Simulation summary

Formula  Space group  Case  Functional  Remark  Result
low-density a-InGaZnO₄ (ρ = 4.75 g/cm³)  -  O atom (bonded to 1 In, 1 Ga and 1 Zn; 2.97 Å from the defect) at an O vacancy (charge 0; the missing O was bonded to 1 In and 2 Ga; nearest metals In at 1.6 Å, Ga at 1.6 Å, Ga at 2.5 Å, Ga at 3.3 Å and Ga at 3.6 Å)  HSE06 on r²SCAN geometries  such values missed their lab check; a learned potential made the glass; includes a lasting rearrangement of the glass  quadrupole coupling C_Q of ¹⁷O 5.12 MHz
amorphous Si₃N₄ with 4.3×10¹⁴ cm⁻² NH₂ and 4.3×10¹⁴ cm⁻² NH  -  reaction N-H* + MoCl5 → N-MoCl4* + HCl at a full inhibitor layer of 2,2,6,6-tetramethyl-3,5-heptanedione (enol) (bound by Hthd + NH2* → C11H19O2* + NH3; 1.7 per nm²), 1.16 nm² surface unit cell, gas-phase pressure of 10 Pa  transition-state theory on rev-vdW-DF2//r²SCAN+rVV10  not checked against measurements; a higher saddle may lie on the way; from a constrained structure, not a true saddle; its edge-sharing tetrahedra may be unusually reactive; its electronic state is in doubt; one patch of a glass that a learned potential made; the slab has a lower form; with estimated vibrations  Arrhenius activation energy of the reaction from the adsorbed state (400 °C) 1.82 eV; log10 of the rate constant of the reaction from the adsorbed state in s⁻¹ (400 °C) -3.1
amorphous oxide with a metal composition of In:Ga:Zn = 2:2:1  -  O atom (bonded to 3 In and 1 Ga; 2.99 Å from the defect) at interstitial H (charge +1; as a hydroxyl; nearest metals Ga at 2.3 Å, Ga at 2.5 Å, Ga at 2.5 Å, In at 2.6 Å and Zn at 3.0 Å)  r²SCAN  not checked against measurements; a learned potential made the glass; without the cell's charged background, about 0.2 eV higher per unit of positive charge; with the core hole its sign may differ  initial-state O 1s binding-energy shift (relative to its element's mean in the defect-free film) 0.15 eV; initial-state O 1s binding-energy shift (relative to the same atom without the defect) 0.10 eV
amorphous oxide with a metal composition of In:Ga:Zn = 5:1:6  -  Zn atom (bonded to 4 O at 1.91 to 1.99 Å) (the lower in coupling of 2 such), defect-free quenched configuration #2  HSE06 on r²SCAN geometries  such values missed their lab check; a learned potential made the glass  quadrupole coupling C_Q of ⁶⁷Zn -15.3 MHz
pair of neutral Sr and Hg atoms in vacuum  -  zero of energy at infinitely separated atoms, lowest electronic state obtained  scalar-relativistic LDA  not checked against measurements  interaction energy (1.4 Å apart) 49.72 eV; interaction energy (1.5 Å apart) 34.21 eV; interaction energy (1.6 Å apart) 23.89 eV; interaction energy (1.8 Å apart) 12.03 eV; interaction energy (2 Å apart) 6.219 eV; interaction energy (2.2 Å apart) 3.303 eV
gaseous SiMe2(NEt2)  -  name: (diethylamido)dimethylsilicon  ωB97M-V without VV10//ωB97X-D3(BJ)  not checked against measurements  mean static electronic polarizability 17.9 Å³
Ca/Hf co-substituted wurtzite AlN with cation-site fractions of 25% Ca and 25% Hf  -  fully relaxed, single Al₂₄Ca₁₂Hf₁₂N₄₈ SQS  HSE06  not checked against measurements  lattice constant a 3.421 Å; lattice constant c 5.154 Å
reaction of adsorbed cyclo[C(CHCH₂)CHCH(O)CHCHCH] with adsorbed O to adsorbed cyclo[C(CCH₂)CHCH(O)CHCHCH] and OH on Mo(111)  -  -  harmonic transition-state theory on optB88-vdW//rev-vdW-DF2  the same calculation in rev-vdW-DF2 missed its lab check on barriers  log10 of the forward rate constant in s⁻¹ (200 °C, per site at unit coverages) 2.3; log10 of the forward rate constant in s⁻¹ (300 °C, per site at unit coverages) 4.1; log10 of the forward rate constant in s⁻¹ (400 °C, per site at unit coverages) 5.4; log10 of the backward rate constant in s⁻¹ (300 °C, per site at unit coverages) 10.2
CH₃C(CH)CHC(CH₂)CH₃ on Ru(101̄5)  -  -  optB88-vdW//rev-vdW-DF2  the same calculation in rev-vdW-DF2 missed its lab check  formation energy (against CH4(g) and H2(g)) 4.35 eV
bare W(110)  -  reaction HfCp(NMe2)3 → Hf(C5H5)(NMe2)2* + NMe2* (HfCp(NMe2)3 = (cyclopentadienyl)tris(dimethylamido)hafnium) at a full inhibitor layer of hexanethiol (bound by HexSH → C6H13S* + ½ H2; 6.1 per nm²), less one molecule per cell,, 1.48 nm² cell  optB88-vdW//r²SCAN+rVV10  not checked against measurements; from a constrained structure, not a true saddle; the inhibitors move aside, over an unknown barrier; the reference layer relaxed to a lower form  transition-state energy (relative to the separated reactants) 8.70 eV; activation barrier (from the adsorbed state) 9.74 eV; shift of the transition-state energy by the inhibitor (inhibited less uninhibited surface, each at its best site) 10.94 eV
SiHCl₃* ⟶ SiHCl₂* + Cl* at the Ni-terminated (100) facet of δ-phase Ni₂Si (lattice constants b < a < c)  -  -  harmonic transition-state theory on rev-vdW-DF2  this method missed its lab check on barriers; it probably has a faster way to split  log10 of the forward rate constant in s⁻¹ (200 °C) 9.6; log10 of the forward rate constant in s⁻¹ (300 °C) 10.1; log10 of the forward rate constant in s⁻¹ (400 °C) 10.4; log10 of the backward rate constant in s⁻¹ (300 °C, per site at unit coverages) 4.5; log10 of the reaction probability per collision from the gas (300 °C) 0.0
gas-phase reaction Sc(acac)3 → Sc(CH3C(O)CHC(CH2)O)(acac) + Hacac  -  Hacac: acetylacetone (enol), acac: acetylacetonate  ωB97M-V//PBE0-D3(BJ)  not checked against measurements  reaction enthalpy at 298 K 293.9 kJ/mol
gas-phase reaction ReBr → Re + Br  -  -  a collision-limit estimate on PBE0-D3(BJ)  not checked against measurements; a ground state's spin is unsure  log10 of an upper bound on the high-pressure rate constant in s⁻¹ (200 °C) -13.8; log10 of an upper bound on the high-pressure rate constant in s⁻¹ (300 °C) -8.9; log10 of an upper bound on the high-pressure rate constant in s⁻¹ (400 °C) -5.4
the transition state in the aqueous cleavage of the Si-O bond of Si(CH3)3-OH (a cluster model of a low-k organosilicate) by HF  -  3 further explicit waters, etchant at 1 mol/L, direct path with no adduct; at this point: Si-F forms and Si-O breaks  B3LYP-D4/C-PCM  -  Si-O distance (bond to the leaving group) 1.810 Å; magnitude of the imaginary frequency 49 cm-1; Si-F distance (forming bond) 2.988 Å; angle between the forming bond and the bond to the leaving group 177 degrees
defect complex of an oxygen vacancy and an added fluorine atom near the a-Al₂O₃/a-In₃GaZn₂O₈ heterointerface  -  at a depth of 0.6 Å in amorphous In₃GaZn₂O₈ from interface 2  r²SCAN  one site in one model; a lower structure may be missing; not checked against measurements  passivation reaction energy (negative if exothermic) exchanging atoms with F2 molecules (Fermi level at mid-gap of amorphous In3GaZn2O8) -4.85 eV; passivation reaction energy (negative if exothermic) from HF, releasing 1/2 H2 (Fermi level at mid-gap of amorphous In3GaZn2O8) -2.03 eV
Cu (111), bare  -  reaction Zr(NMe2)4 → Zr(NMe2)3* + NMe2* (Zr(NMe2)4 = tetrakis(dimethylamido)zirconium), surface cell area 0.88 nm²  optB88-vdW//r²SCAN+rVV10  not checked against measurements  reaction energy (from the separated reactants to the adsorbed products, with the surface annealed) -1.48 eV
monoclinic As2Se3  P21/c  interstitial Ta  DD-RSH-CAM  a lower state may be missing; a charge may not be stable; a further charge may be stable; this method missed its lab check  lowest stable charge -2 e
Al₂SiO₅ (amorphous)  -  one triplet O2 molecule, at one cell's bottleneck, in a ring of 3 Al, 3 Si and 6 O atoms, centred 1.58 Å from the nearest atom of the undisturbed glass, closest contact O to O 2.38 Å, at the transition state  r²SCAN+rVV10  a learned potential made the glass; bonds of the glass change; the search can miss sites where the gas takes an electron or reacts  Bader charge of the molecule -0.12 e; share of the free molecule's spin that stays on it 0.95; bond length in the molecule 1.234 Å; largest displacement of an atom of the glass 0.76 Å; strain energy of the glass 0.69 eV; strain energy that stays once the gas is removed 0.17 eV
4H-SiC  P63mc  interstitial Ta  r²SCAN  this charge state isn't settled  Bader charge of the Ta atom (defect charge +3) 1.36 e; Bader charge of the Ta atom (defect charge +1) 0.70 e
α-cristobalite SiO2(101) with 4.9 single silanols per nm²  -  etch step (*O)3Hf(OH) + HCl(g) → (*O)3HfCl + H2O(g) (HCl replacing OH; Hf in place of the reacting Si atom), 1.63 nm² cell  rev-vdW-DF2//r²SCAN+rVV10  r2SCAN+rVV10 missed its lab check on barriers; a higher saddle may lie on the way; the saddle covers only a later part of the step; the saddle covers only part of the step  reverse barrier (from the adsorbed products) 0.12 eV
hydroxyl-covered (0001) face of alpha-Al₂O₃ bearing 15.3 bridged OH groups per square nanometre  -  surface O atom (bonded to H and Al, and to Al of the adsorbate; donating 2 H bonds to O; 0.2 Å above the adsorbate-free surface's top heavy atom) beside the adsorbed product of the step (O)2AlMe* + H2O → (O)2Al(OH)* + CH4 (earlier: AlMe3 monomer binds at O-H and loses Me as CH4, then the grafted group loses Me as CH4 to another O-H), 0.73 nm⁻² coverage  r²SCAN on r²SCAN+rVV10 geometries  the product may have lower forms  Bader charge of O (ground state) -1.55 e; Bader charge of O (with the core hole, counting its charge) -0.93 e
gas-phase dissociative electron attachment e⁻ + HfCpBr3 → HfCpBr2⁻ + Br  -  -  B2GP-PLYP-D3(BJ)//ωB97X-D3(BJ)  not checked against measurements; a ground state's spin is unsure  thermochemical threshold energy at 0 K 3.61 eV
HF on NH₂/H-terminated GaN(101̄0), one NH₂ per top Ga and one H per top N  -  non-dissociative adsorption, θ = 1.01 nm⁻²  HSE06-D3//r²SCAN+rVV10  not checked against measurements; at best metastable, as a reacted form is lower in r2SCAN+rVV10  adsorption energy (negative if bound) -0.57 eV
gas-phase reaction W((CH3)3CN)2(N(CH3)2)2 → WH((CH3)3CN)2(N(CH3)2) + CH3NCH2  -  -  PBE0-D3(BJ)  the same calculation in ωB97M-V missed its lab check on main-group barriers  activation enthalpy at 298 K (one step) 212.7 kJ/mol; activation entropy at 298 K and 1 bar (one step) -16 J/(mol K)
monoclinic hafnium oxide  No. 14  Al_Hf–N_O complex, C1-symmetric defect at the 3-fold O site, q = +3  HSE06 at r²SCAN's lattice  -  bond length N-O (the shortest at the defect) 1.292 Å; mean distance from Al to 3 O neighbours (for the defect's Al) 1.844 Å
gas-phase ion-pair formation e⁻ + C4F10 → n-C4F9⁺ + F⁻ + e⁻  -  parent molecule: decafluorobutane  r²SCAN-D4//ωB97X-D3(BJ)  not checked against measurements  thermochemical threshold energy at 0 K 10.80 eV
amorphous oxide with a metal composition of In:Ga:Zn = 2:1:1  -  Ga atom (bonded to 4 O; 3.38 Å from the defect) at an O vacancy (charge 0; the missing O was bonded to 1 In, 1 Ga and 1 Zn; nearest metals Ga at 1.5 Å, In at 1.9 Å, Zn at 2.5 Å, Ga at 3.4 Å and Zn at 3.5 Å)  r²SCAN  such values missed their lab check; a learned potential made the glass  quadrupole coupling C_Q of ⁷¹Ga 16.7 MHz; field-gradient asymmetry η 0.48
amorphous oxide with a metal composition of In:Ga:Zn = 4:1:1  -  O atom (bonded to 1 In and 3 Zn; 2.60 Å from the defect) at interstitial H (charge -1; as H on metal; nearest metals Zn at 1.7 Å, Ga at 1.7 Å, Zn at 2.3 Å, Zn at 2.7 Å and Ga at 3.1 Å)  r²SCAN  not checked against measurements; a learned potential made the glass; usually not the lowest form at this charge; without the cell's charged background, about 0.2 eV higher per unit of positive charge; with the core hole its sign may differ  initial-state O 1s binding-energy shift (relative to its element's mean in the defect-free film) 0.28 eV; initial-state O 1s binding-energy shift (relative to the same atom without the defect) -0.16 eV
bare (111)-oriented iridium surface  -  C atom (bonded to O and Co, and to Ir of the surface) of intact adsorbed CoCp(CO)2, 0.98 nm⁻² coverage  RPBE ΔSCF on r²SCAN+rVV10 geometries  its lab check passed, but had no case like this; partly dissociated, with a bond stretched by over 18%; at best metastable, as a reacted form is lower  core-level C 1s binding energy (from the Fermi level, calibrated to one measured line) 285.72 eV
interstitial C in an Mo(110)-electroded amorphous Al₂O₃ stack with an areal O excess of 6.2 nm⁻²  -  in the outermost electrode plane at interface 1, 8.9×10¹³ cm⁻²  LAK  one site in one model; not checked against measurements  formation energy at the electrode's Fermi level (against graphite) 0.26 eV
gaseous Zr(NEtMe)  -  name: (ethylmethylamido)zirconium  CCSD(T)//ωB97X-D3(BJ)  not checked against measurements; a ground state's spin is unsure  vertical ionization energy 5.89 eV; adiabatic ionization energy (the cation is rearranged) 5.78 eV; vertical electron affinity 0.28 eV; adiabatic electron affinity 0.42 eV
the aqueous cleavage of the Ge-O bond of Ge(OH)2F-OSiH3 (a cluster model of SiGe's oxide) by HF with H3O⁺  -  3 further explicit waters, etchant at 1 mol/L, its parts already together, an alternative to the lowest path found, associative path  r²SCAN-D4/SMD//B3LYP-D4  this method missed its lab check  Gibbs energy barrier at 25 °C (largest rise from the reactants or any minimum reached first) 40.8 kJ/mol